DFT results

With r2SCAN, we obtain for CsSbF4 (C2, monoclinic) (remark: doubtful: two programs disagree under PBEsol) a lattice parameter along the a axis of 7.979 Å.
Calculations on Ge (R-3m, rhombohedral) with PBEsol yield a lattice parameter along the a axis of 3.791 Å, a c-axis lattice parameter of 4.578 Å, a density of 6.349 g/cm^3 and a ⟨d_NN⟩ of 2.668 Å. As measured, Ge (diamond cubic, Fd-3m) has a density of 5.36 g/cm³.
With r2SCAN, we obtain for Nb3GeO6 (P6322, hexagonal) ((0001) in-plane biaxial strain of -0.8%) a lattice parameter along the a axis of 5.045 Å, a c-axis lattice parameter of 11.80 Å, a density of 5.711 g/cm^3, a ⟨d_NN⟩ of 2.114 Å, a shortest bond length from O to its first coordination sphere of 2.085 Å and a longest center-to-vertex distance in the O coordination polyhedron of 2.512 Å.
With r2SCAN, we obtain for TaNi7 (C2/m, monoclinic) (without spin polarization) a lattice parameter along the a axis of 7.983 Å, a lattice parameter b of 3.550 Å, a c-axis lattice parameter of 7.081 Å, a density of 10.92 g/cm^3 and a ⟨d_NN⟩ of 2.466 Å.